ZrCaO2F2 [R3m] was studied in SevenNet-0 (machine-learned potential), where its G_VRH equals 55.14 GPa, its isotropic Young's modulus in the Voigt–Reuss–Hill (VRH) scheme equals 144.1 GPa, its second-order elastic constant C11 equals 210.9 GPa, its second-order elastic constant C12 equals 104.6 GPa, its second-order elastic constant C13 equals 83.11 GPa and its second-order elastic constant C33 equals 167.2 GPa.
HfAl2PbO6 [P4/mmm] was studied in MACE-MPA-0 (machine-learned potential), where its G_VRH equals 102.3 GPa, its isotropic Young's modulus in the Voigt–Reuss–Hill (VRH) scheme equals 255.6 GPa, its second-order elastic constant C11 equals 286.6 GPa, its second-order elastic constant C12 equals 143.2 GPa, its second-order elastic constant C13 equals 105.7 GPa and its second-order elastic constant C33 equals 254.2 GPa.
In2B2P3As [Pmm2] was studied in PET-MAD-S 1.6 (machine-learned potential), where its G_VRH equals 51.49 GPa and its isotropic Young's modulus in the Voigt–Reuss–Hill (VRH) scheme equals 131.1 GPa.
Within MACE-MPA-0 (machine-learned potential), Y2AlGaO6 [R3] is found to have a G_VRH of 67.44 GPa, an isotropic Young's modulus in the Voigt–Reuss–Hill (VRH) scheme of 177.9 GPa, a second-order elastic constant C11 of 281.7 GPa, a second-order elastic constant C12 of 132.4 GPa, a second-order elastic constant C13 of 111.0 GPa and a second-order elastic constant C33 of 220.7 GPa.
Within PET-OMat-S (machine-learned potential), InBP2 [R3m] is found to have a G_VRH of 44.11 GPa, an isotropic Young's modulus in the Voigt–Reuss–Hill (VRH) scheme of 112.5 GPa, a second-order elastic constant C11 of 117.3 GPa, a second-order elastic constant C12 of 41.50 GPa, a second-order elastic constant C13 of 66.96 GPa and a second-order elastic constant C33 of 209.5 GPa.
Al5ScN6 [P3m1] was studied in PET-OMat-S (machine-learned potential), where its G_VRH equals 92.68 GPa, its isotropic Young's modulus in the Voigt–Reuss–Hill (VRH) scheme equals 237.0 GPa, its second-order elastic constant C11 equals 329.3 GPa, its second-order elastic constant C12 equals 117.4 GPa, its second-order elastic constant C13 equals 102.0 GPa and its second-order elastic constant C33 equals 306.4 GPa.
BaGeSi3O9 [P-6c2] was studied in MACE-MPA-0 (machine-learned potential), where its G_VRH equals 63.42 GPa, its isotropic Young's modulus in the Voigt–Reuss–Hill (VRH) scheme equals 161.8 GPa, its second-order elastic constant C11 equals 197.3 GPa, its second-order elastic constant C12 equals 69.54 GPa, its second-order elastic constant C13 equals 79.68 GPa and its second-order elastic constant C33 equals 233.3 GPa.
Al2FeRu [P4/mmm] was studied in SevenNet-0 (machine-learned potential), where its G_VRH equals 69.95 GPa, its isotropic Young's modulus in the Voigt–Reuss–Hill (VRH) scheme equals 180.7 GPa, its second-order elastic constant C11 equals 184.9 GPa, its second-order elastic constant C12 equals 116.2 GPa, its second-order elastic constant C13 equals 121.4 GPa and its second-order elastic constant C33 equals 219.7 GPa.